HfSnPtSe6 [#146], at 2 GPa by HSE06+D3 -> calculated band gap 1.15 eV
Ag2CuF4 [#64], +0.5% biaxial strain in the (001) plane by RS-DDH (remark: doubtful: the step to a band edge, which was taken from another method's bands, may not hold here) -> calculated band gap 3.44 eV
Ti3Bi2Sb [#63], on the lattice of Hf3Bi2Sb by hybrid DFT (HSE06) -> calculated band gap 0.00 eV
Nb2V2B3 [#12] by optB88-vdW -> calculated band gap 0.00 eV